Calculated properties

## decomposition of surface-bound CH₃CHCH₂ to surface-bound CH₂CHCH₂ and H on Si-terminated IrSi(011) (b < a < c) bearing an Cl precoverage of 5.1 per nm², 1.57 nm² cell
RPBE//rev-vdW-DF2 results
remark: the layer rearranges into a higher form than its reference, and a lower one may exist; any barrier to entering the layer is left out
energy of the activated complex relative to the reactant in the gas phase: 1.38 eV

## Ru(acac)3* → Ru(acac)2* + acac* on H-precovered Ru(101̄5) (8.9 H/nm²), 1.69 nm² cell, acac: acetylacetonate
RPBE//rev-vdW-DF2 results
energy of the activated complex relative to the reactant in the gas phase: 1.38 eV
ΔE_TS relative to the clean surface (gas-phase reference for both): 1.86 eV